## Ge₂PBr, nanosheet, +2% in-plane biaxial strain
GGA-PBE results
theoretical smallest direct gap: 1.157 eV

## ZnBiS [Pnma]
HSEsol results
theoretical band gap: 0.00 eV